ordered Ga0.75Al0.25P (space group P-43m), silver dopant on an aluminum site, ordered compound, μ_i set to the pure elements
functional: rev-vdW-DF2 with HSE06 band edges
remark: not checked against measurements
formation energy for E_F in the middle of the band gap: 2.81 eV
preferred defect charge q with the electron chemical potential at mid-gap: -2 e

the reaction HCOOH* → HCO* + OH* on Mo(110) precovered with 4.5 N(CH3)2 per nm², 1.12 nm² cell
functional: harmonic transition-state theory on optB88-vdW//rev-vdW-DF2
remark: the same calculation in rev-vdW-DF2 missed its lab check on clean surfaces' barriers; the layer rearranges into a higher form than its reference, and a lower one may exist; any barrier to entering the layer is left out
log₁₀ of the reaction probability per gas-surface collision at 300 °C, without blocking by the layer: -0.1

tetragonal (P42/nmc) Hf0.25Zr0.75O2 with Ga on 12.5% of the cation sites and compensating vacancies on 3.12% of the O sites, stress-free, one quasi-random Zr21Hf7Ga4O62 cell
functional: HSE06 on r²SCAN+rVV10 geometries
remark: not checked against measurements; the tetragonal cell is distorted, and is tetragonal only on average
calculated bandgap (counting any defect levels): 5.39 eV

a single S adatom on Rh(100)
functional: r²SCAN+rVV10
remark: not checked against measurements; the program warned about an electronic state
adsorption energy referenced to the isolated gas-phase atom (negative if bound): -6.383 eV

V_GaH_2 complex near the Al2SiO5/GaN(0001) interface, 3.5 Å inside GaN from interface 1, Al2SiO5/GaN on the (0001) Ga face
functional: r2SCAN
remark: one site in one model; one charge is only metastable; includes a wider rearrangement of the stack; an unsure charge correction; the same calculation in HSE06 missed its lab check
(+5/+4) charge transition level above the VBM of GaN: -0.34 eV

gaseous IrMeF, name: fluoro(methyl)iridium
functional: G0W0@ωB97X-D3(BJ)//ωB97X-D3(BJ)
remark: not checked against measurements; a ground state's spin is unsure
negative of the energy of occupied level 7 relative to vacuum, counted from the highest, degenerate levels grouped: 10.5 eV
negative of the energy of occupied level 8 relative to vacuum, counted from the highest, degenerate levels grouped: 12.4 eV
negative of the energy of occupied level 9 relative to vacuum, counted from the highest, degenerate levels grouped: 14.0 eV
negative of the energy of occupied level 10 relative to vacuum, counted from the highest, degenerate levels grouped: 14.2 eV
negative of the energy of occupied level 11 relative to vacuum, counted from the highest, degenerate levels grouped: 14.4 eV
negative of the energy of occupied level 12 relative to vacuum, counted from the highest, degenerate levels grouped: 15.8 eV

CuBe (space group Pm-3m), (110)[001] shear loading, all other σ_ij = 0
functional: r2SCAN
strain energy at 1.4% shear strain: 0.8 meV atom⁻¹
strain energy at 3.5% shear strain: 5.1 meV atom⁻¹
strain energy at 7% shear strain: 19.8 meV atom⁻¹
strain energy at 10.5% shear strain: 43.4 meV atom⁻¹

cleavage of the Si–O bond by aqueous F⁻ in the Si(OSiH3)F2-OSiH3 cluster model of SiO2, associative attack at 1 molar etchant, with 2 more water molecules included explicitly
functional: ωB97M-V/C-PCM//B3LYP-D4
remark: this method missed its lab check; no saddle was found, so a constrained structure stands in for it; in ωB97M-V/SMD it lies below a neighboring minimum, so is no barrier from that side
G_rel of the 1st TS (forming Si–F bond, 25 °C, zero at separated reactants): 34.6 kJ mol⁻¹

chlorinated α-Al2O3(0001), with 5.1 terminal Cl and 5.1 bridging OH per nm², reaction O-H* + SiH(NMe2)3 → O-SiH(NMe2)2* + HNMe2 (first ligand exchange), surface cell area 1.37 nm²
functional: transition-state theory on RPBE//r²SCAN+rVV10
remark: r2SCAN+rVV10 missed its lab check on barriers
decadic logarithm of the kinetic constant in 1/s for an intermediate crossing the barrier at 100 °C: -51.2
decadic logarithm of the kinetic constant in 1/s for an intermediate crossing the barrier at 200 °C: -37.6
decadic logarithm of the kinetic constant in 1/s for an intermediate crossing the barrier at 300 °C: -28.7
decadic logarithm of the kinetic constant in 1/s for an intermediate crossing the barrier at 400 °C: -22.5

TaCl5/Ta(110), clean surface, not dissociated, surface concentration 0.81E14 cm-2
functional: vdW-DF2
remark: the same calculation in r2SCAN+rVV10 missed its lab check; at best metastable, as a reacted form is lower in r2SCAN+rVV10
binding energy to the surface (negative if bound): -2.87 eV

pre-reactive complex for the silylation reaction AlCl3 + Si2Cl6 → Al(SiCl3)Cl2 + SiCl4 in the gas phase, total electron spin 0
functional: r²SCAN-D4//ωB97X-D3(BJ)
remark: not checked against measurements
ΔH(298 K) relative to separated reactants: -29.2 kJ mol⁻¹

monoclinic HfO2 (space group P21/c), Ba on Hf's site next to F on O's site, charge 0, spin 1/2, on the O site with 3 Hf at a mean 2.08 Å, about C1 symmetry, nucleus: O with 3 Hf at 2.00 to 2.88 Å, 1 O at 2.04 Å and 1 Ba at 2.45 Å, 2.04 Å from the atom with the most spin
functional: DD-PBE0 on HSE06 geometries
remark: this charge is never the stable one
¹⁷O isotropic hyperfine coupling constant: -63.7 MHz
anisotropic ¹⁷O hyperfine coupling constant b (A∥ = a + 2b): -72.6 MHz
quadrupolar coupling constant χ of oxygen-17: -6.35 MHz
local spin population from Voronoi analysis: 0.429 electrons